Calculated properties

Formula  Symmetry  Case  Functional  Mean distance to the closest neighbouring atom [Å]  Height difference between the highest and lowest nuclei in the film [Å]  Smallest interatomic separation [Å]
orthorhombic Al$_{2}$O$_{3}$ (aluminum(III) oxide)  Cmc2$_{1}$, #36  (100) slab, 14.6 Å film  r2SCAN  1.712  13.46  1.679